Crystal, System, Theory, Remark, Result
a-HfO2, "reaction Hf-O + CH3OH → Hf-OCH3 + H-O of one molecule with one Hf-O bond, product state for one 1.92 Å Hf–O bond chosen for a low-energy transition state, attacked Hf bonded to 7 O, leaving O bonded to 2 Hf with a bond angle of 113°", r2SCAN+rVV10, a learned potential made the glass; other bonds change too; the molecule falls apart with no barrier; the attacked bond doesn't fully break, atoms-in-molecules (AIM) charge on the Hf undergoing attack 2.65 e; QTAIM charge of the leaving O atom -1.28 e; net Bader charge on the reacting molecule's O -1.24 e; partial charge (Bader) on the transferred H 0.62 e
amorphous Hf2Si2O5N2, "reaction Hf-N + H2O → Hf-OH + H-N of one molecule with one Hf-N bond, at one 2.12 Å bond picked as typical, with the attacked Hf bonded to 3 O and 2 N, and the leaving N to 1 Si and 2 Hf at angles of 99° and 135° to the bond, at the transition state", r2SCAN+rVV10, a learned potential made the glass; the attacked bond doesn't fully break, atoms-in-molecules (AIM) charge on the Hf undergoing attack 2.58 e; QTAIM charge of the leaving N atom -1.91 e; net Bader charge on the reacting molecule's O -1.32 e; partial charge (Bader) on the transferred H 0.56 e